Task: estimate the rev-vdW-DF2 with HSE06 band edges result for gallium on the lead site in B1 PbSe (chemical potentials referenced to the elemental phases) (remark: not checked against measurements).
Answer: energy of defect formation with the Fermi level at the gap centre 0.58 eV and favored charge state for the Fermi level at the gap center -1 e